First-principles data

- strontium magnesium fluoride (SrMg2F6) (P-31m, no. 162), (11-20) surface plane, 10.5-Å-thick slab: HSEsol theoretical smallest valence-to-conduction band gap at the same k-point 8.182 eV
- CrIrNi intermetallic (P21/m, no. 11), (010) surface plane, 6.2-Å-thick slab: DFT (r2SCAN) E_vac − EF 5.3 eV
- RbSnBi intermetallic (P63mc, no. 186), Al_Sn defect, 1 in every 8 substituted: mBEEF (remark: doubtful: the moment doesn't fit the electron count, so bands are partly filled on this k-mesh) total spin magnetic moment of the cell 0.779 μB, largest local spin magnetic moment μ_spin 0.082 μB
- TaPdCu4 (F-43m), Ag substituting for Pd, 1 in 4: TM mean density of states in a window of roughly ±0.4 eV centred on EF 0.446 states/eV per atom